[GGA-PBEsol] CdCs6Ge6Tl6 (R-3): shear modulus = 3 GPa, Young's modulus = 9 GPa
[r2SCAN meta-GGA] Li2SrCaCu2Si2S8 (P1): electronic permittivity = 5.05, lowest optical vibration at Γ = 55 cm⁻¹, highest vibration at Γ, with the longitudinal shift = 576 cm⁻¹
[r2SCAN meta-GGA] ScZn3 (Pm-3m): formation energy = -0.26 eV/atom
[Boltzmann equation in PET-MAD, on a structure that the potential relaxed and DFT didn't] HfN4TiZn2 (Pc), temperature: 300: share of the lattice thermal conductivity that is tunnelling between modes at 300 K by the Boltzmann equation in a learned potential = 0.83 %, share of the heat-carrying phonons' scattering that is by four-phonon collisions at 300 K by the Boltzmann equation in a learned potential = 4.8 %, free path beyond which half of the heat is carried at 300 K by the Boltzmann equation in a learned potential = 180.4 nm, lattice thermal conductivity along a at 300 K by the Boltzmann equation in a learned potential = 20.64 W/(m K), lattice thermal conductivity along b at 300 K by the Boltzmann equation in a learned potential = 20.33 W/(m K), lattice thermal conductivity along c at 300 K by the Boltzmann equation in a learned potential = 18.17 W/(m K)
[r2SCAN meta-GGA] CaNi5O10(001) (C2/m): surface energy = 0.58 J/m2
[r2SCAN meta-GGA] CaCuO3 (Pnma): bulk modulus = 161 GPa
[r2SCAN meta-GGA] Bi2S4Sn (Pnma): density = 6.30 g/cm³, energy above competing phases = 34 meV/atom, cohesive energy = 3.19 eV/atom
[r2SCAN meta-GGA] Ba3O9SbSn2 (P-3m1): magnetic moment = 0.00 μB/atom
[the Boltzmann equation for a metal (r2SCAN, scaled by Ziman's formula, with PBEsol's spin-orbit correction)] HfTiMoC3 (R-3m), spin-orbit: if heavy: phonon-limited resistivity at 77 K by Ziman's formula in r2SCAN, with any correction for spin-orbit coupling = 7.12 μΩ cm
[r2SCAN+rVV10] Ba6PdTe3 (P-3m1): shear modulus = 8 GPa, Young's modulus = 21 GPa
[r2SCAN meta-GGA] russellite Bi2O6W(131): surface energy = 0.61 J/m2
[the bands' velocities (r2SCAN, with PBEsol's spin-orbit correction)] SiTaTe (P4/nmm), spin-orbit: if heavy: plasma energy in r2SCAN, with any correction for spin-orbit coupling = 3.14 eV
[G₀W₀@r2SCAN] InWO4 (C2/m): calculated band gap by G0W0 to which the spectrum is moved = 2.11 eV, calculated band gap by G0W0 = 2.11 eV
[r2SCAN meta-GGA] Pa2BeB10 (Cmmm): volume = 9.5 Å³/atom
[GGA-PBEsol] Ir2Mg3(001) (I4/mmm): work function = 3.07 eV
[HSE06 hybrid DFT] Al2KMgP3 (P63mc): volume = 22.5 Å³/atom
[r2SCAN meta-GGA] B4OsW (P-6m2): calculated band gap = 0.00 eV
[r2SCAN+rVV10] HgIBr (Cmc21): density = 6.35 g/cm³, energy above competing phases = 7 meV/atom, cohesive energy = 1.66 eV/atom
[r2SCAN, for the best-conducting or the mean polarisation] F9Ga3H4N (P63mc): photon energy at which transitions between bands give an ε2 of 1 for the best-conducting or the mean polarisation = 8.71 eV, energy of the lowest plasmon for the best-conducting or the mean polarisation = 2.17 eV
[r2SCAN meta-GGA] MgS6Sc5 (P-3m1): magnetic moment = 0.00 μB/atom
[r2SCAN meta-GGA] CsZn2Sb2 (I4/mmm): formation energy = -0.36 eV/atom
[the bands' velocities (r2SCAN, with PBEsol's spin-orbit correction)] Sc2HfTiN4 (R-3m), spin-orbit: if heavy: plasma energy in r2SCAN, with any correction for spin-orbit coupling = 5.39 eV
[PBE0] calcite BLuO3 (R-3c): magnetic moment = 0.00 μB/atom
[r2SCAN, from the Fermi surface] La2Rh3Al9 (Cmcm): mean plasma frequency = 2.79 eV
[r2SCAN+U] O10P2SrV2 (Fdd2): calculated band gap = 1.64 eV
[r2SCAN+U] Cr3Fe2Li4O16V3 (Cm): density = 4.23 g/cm³, energy above competing phases = 63 meV/atom
[r2SCAN meta-GGA] cubic Laves phase LuCo2 (Fd-3m), (100) surface: surface energy = 1.90 J/m2
[r2SCAN+rVV10] Cs2GaInTe4 (Cc): bulk modulus = 20 GPa
[r2SCAN meta-GGA] N2OSi2 (Cmc21): density = 2.80 g/cm³, energy above competing phases = -26 meV/atom, cohesive energy = 6.18 eV/atom [measured: density = 2.84 g/cm³ (sinoite, calculated density)]
[HSE06 hybrid DFT] As3NaSi3 (Pbam): calculated band gap = 1.96 eV
[r2SCAN, with independent particles] CaSSbY (R3m): film's extinction coefficient k at 193 nm = 1.83, film's refractive index n at 193 nm = 1.97
[Boltzmann equation in r2SCAN+rVV10] NdRhTe (F-43m), temperature: 300: mean lattice thermal conductivity at 300 K by the Boltzmann equation in r2SCAN = 3.80 W/(m K), lattice thermal conductivity in its worst direction at 300 K by the Boltzmann equation in r2SCAN = 3.80 W/(m K), ratio of the best direction's lattice thermal conductivity to the worst's at 300 K by the Boltzmann equation in r2SCAN = 1.00, mean width of the phonons, as a share of their frequency, in r2SCAN with dispersion forces at 300 K = 1.4 %, share of the lattice thermal conductivity that is tunnelling between modes at 300 K by the Boltzmann equation in r2SCAN = 2.14 %